Computed values

HSE06-D3(BJ)//r2SCAN+rVV10 gives the reaction O-SbCl2* + H2O + H2O → O-SbCl(OH)* + HCl + H2O (co-reactant's ligand exchange; following O-H* + SbCl3 → O-SbCl2* + HCl; the grafted Sb is bonded to one O of the surface) on α-cristobalite SiO2(101) with 4.9 single silanols per nm² (1.63 nm² cell) (remark: r2SCAN+rVV10 missed its lab check on barriers; the saddle may be that of another motion) an activation energy with respect to the adsorbed reactant of 0.71 eV, a relative energy of the transition state (zero = separated reactants) of -0.54 eV, a ΔE‡_rev (referenced to an intermediate) of 0.47 eV and an overall kinetic barrier for reaction and desorption (largest cumulative climb between any state and a later one) of 1.88 eV.